| Compound | Space group | Functional | Result |
|---|---|---|---|
| AlMgSiN3 | P21 | an optimally tuned hybrid | computed band gap 6.42 eV |
| Li2Ca(CO3)2 | R-3 | r2SCAN+rVV10 | formation energy -2.21 eV per atom |
| NbMoBC | Cmcm | DFT (PBE) | bulk modulus 296 GPa |
| Sn2FeFrO6 | P-1 | r2SCAN meta-GGA | formation energy -1.75 eV per atom |
| BiRb3F6 | R3 | r2SCAN meta-GGA | net magnetic moment 0.00 μB per atom |
| HfNi4P2 | P42/mnm | r2SCAN meta-GGA | formation energy -0.80 eV per atom |
| RhBaAsF | P4/nmm | DFT (PBE) | volume 21.0 Å³ per atom |
| CaHfF6 | Fm-3m | an optimally tuned hybrid (PBE-based) | tuned share of exact exchange at short range 46.6 %; spread of the Wannier function that it's tuned on 0.59 Å² |